Relaxed structures from a DFT study of gaseous Hf(OMe)3(OSiMe3); name: trimethoxo(trimethylsiloxo)hafnium

They can include metastable forms and fragments. An ion may have rearranged or come apart. Learned potentials proposed many of the starting structures.

The neutral form of Hf(OMe)3(OSiMe3) (6 C, 18 H, 1 Hf, 4 O and 1 Si atoms, singlet), relaxed in ωB97X-D3(BJ):
30
pbc="F F F"
Hf 0.252 -0.172 -1.33
C -0.741 2.595 -2.88
O -0.328 1.439 -2.221
H -1.529 2.366 -3.62
H 0.104 3.067 -3.413
H -1.148 3.33 -2.163
C 3.517 -0.599 -1.776
O 2.149 -0.423 -1.582
H 3.936 0.22 -2.388
H 4.051 -0.613 -0.81
H 3.721 -1.553 -2.295
C -1.4 -2.796 -2.525
O -0.718 -1.696 -2.011
H -0.694 -3.536 -2.944
H -1.991 -3.295 -1.736
H -2.092 -2.489 -3.33
C -0.973 1.994 2.438
Si -0.416 0.229 2.172
C -1.761 -0.953 2.709
C 1.147 -0.1 3.144
O -0.111 0.002 0.579
H -0.195 2.704 2.118
H -1.193 2.187 3.501
H -1.886 2.208 1.859
H -2.687 -0.779 2.138
H -1.454 -1.998 2.545
H -1.995 -0.832 3.779
H 0.983 0.045 4.224
H 1.496 -1.133 2.989
H 1.955 0.58 2.829

The cation of Hf(OMe)3(OSiMe3) (6 C, 18 H, 1 Hf, 4 O and 1 Si atoms, charge +1, doublet), relaxed in ωB97X-D3(BJ):
30
pbc="F F F"
Hf 0.351 -0.454 -1.16
C -1.125 2.333 -2.058
O -0.601 1.211 -1.381
H -0.311 2.996 -2.393
H -1.787 2.906 -1.387
H -1.712 2.017 -2.935
C 3.582 -0.082 -1.727
O 2.229 -0.204 -1.355
H 3.8 0.953 -2.034
H 4.23 -0.344 -0.875
H 3.811 -0.759 -2.566
C -0.758 -2.83 -3.175
O -0.343 -1.841 -2.261
H -1.148 -3.704 -2.629
H -1.553 -2.435 -3.827
H 0.09 -3.151 -3.8
C -2.065 0.982 1.67
Si -0.257 -0.163 2.212
C -0.925 -1.205 3.571
C 0.871 1.228 2.641
O -0.035 -0.86 0.813
H -1.676 1.451 0.757
H -2.148 1.588 2.58
H -2.784 0.165 1.542
H -1.711 -1.886 3.215
H -0.092 -1.82 3.958
H -1.31 -0.594 4.402
H 0.515 1.787 3.519
H 1.857 0.796 2.888
H 1.006 1.918 1.795

The anion of Hf(OMe)3(OSiMe3) (6 C, 18 H, 1 Hf, 4 O and 1 Si atoms, charge -1, doublet), relaxed in ωB97X-D3(BJ):
30
pbc="F F F"
Hf 1.028 0.208 -1.017
C -0.508 2.877 -1.648
O 0.375 1.852 -1.967
H -1.507 2.712 -2.106
H -0.137 3.852 -2.026
H -0.656 2.975 -0.554
C 2.803 -0.866 -3.65
O 1.976 -0.547 -2.599
H 2.603 -1.889 -4.037
H 2.676 -0.165 -4.502
H 3.873 -0.834 -3.357
C 0.066 -2.781 -1.234
O 0.176 -1.571 -0.562
H -0.96 -2.935 -1.632
H 0.767 -2.853 -2.09
H 0.279 -3.634 -0.556
C -0.821 1.795 3.242
Si -0.601 0.413 1.975
C -2.314 -0.086 1.377
C 0.162 -1.059 2.86
O 0.316 0.933 0.758
H 0.158 2.112 3.64
H -1.45 1.474 4.091
H -1.295 2.675 2.776
H -2.809 0.76 0.871
H -2.212 -0.907 0.65
H -2.961 -0.421 2.205
H -0.471 -1.411 3.693
H 0.292 -1.88 2.137
H 1.154 -0.799 3.263

The neutral form of Hf(OMe)2(OSiMe3) (5 C, 15 H, 1 Hf, 3 O and 1 Si atoms, doublet), relaxed in ωB97X-D3(BJ):
25
pbc="F F F"
Hf 1.336 0.73 0.598
C 3.466 2.106 -1.549
O 2.563 1.528 -0.656
H 4.507 1.892 -1.248
H 3.336 3.202 -1.579
H 3.314 1.714 -2.57
C 1.892 0.838 3.873
O 1.66 0.781 2.497
H 2.322 1.814 4.158
H 0.952 0.698 4.435
H 2.598 0.048 4.181
C -1.303 -1.263 -2.49
Si -1.606 -0.876 -0.687
C -3.079 0.261 -0.515
C -1.903 -2.456 0.266
O -0.28 -0.125 -0.072
H -0.429 -1.923 -2.609
H -1.112 -0.341 -3.063
H -2.173 -1.768 -2.941
H -3.261 0.511 0.543
H -3.992 -0.208 -0.915
H -2.914 1.204 -1.061
H -2.788 -2.991 -0.115
H -2.069 -2.245 1.335
H -1.037 -3.133 0.185

The cation of Hf(OMe)2(OSiMe3) (5 C, 15 H, 1 Hf, 3 O and 1 Si atoms, charge +1, singlet), relaxed in ωB97X-D3(BJ):
25
pbc="F F F"
Hf 0.079 -0.201 -0.991
C -1.986 1.123 -3.199
O -1.179 0.533 -2.193
H -1.788 2.204 -3.246
H -1.761 0.666 -4.174
H -3.047 0.959 -2.958
C 2.157 -2.443 -2.237
O 1.237 -1.551 -1.628
H 2.087 -3.427 -1.749
H 3.18 -2.054 -2.124
H 1.921 -2.55 -3.306
C -0.925 -0.778 1.095
Si 0.255 0.747 1.627
C -0.868 2.068 2.249
C 1.465 0.064 2.835
O 0.935 1.111 0.165
H -0.484 -1.761 0.815
H -1.843 -0.591 0.494
H -1.342 -0.992 2.092
H -1.617 2.356 1.496
H -0.276 2.965 2.491
H -1.392 1.754 3.166
H 2.189 0.849 3.107
H 2.031 -0.781 2.413
H 0.969 -0.27 3.759

The anion of Hf(OMe)2(OSiMe3) (5 C, 15 H, 1 Hf, 3 O and 1 Si atoms, charge -1, singlet), relaxed in ωB97X-D3(BJ):
25
pbc="F F F"
Hf 1.009 1.281 0.322
C 1.406 4.549 0.827
O 1.151 3.211 0.604
H 1.063 5.172 -0.023
H 2.49 4.743 0.962
H 0.89 4.912 1.738
C 3.443 -0.985 0.248
O 2.392 -0.092 0.273
H 3.091 -2.014 0.029
H 4.186 -0.717 -0.529
H 3.972 -1.016 1.222
C -2.475 -0.767 -1.915
Si -1.536 -0.897 -0.291
C -2.773 -1.337 1.056
C -0.302 -2.307 -0.438
O -0.808 0.506 0.053
H -1.78 -0.531 -2.738
H -3.223 0.042 -1.866
H -2.998 -1.708 -2.158
H -2.257 -1.445 2.024
H -3.299 -2.282 0.833
H -3.526 -0.539 1.165
H -0.807 -3.26 -0.673
H 0.257 -2.427 0.505
H 0.433 -2.092 -1.229
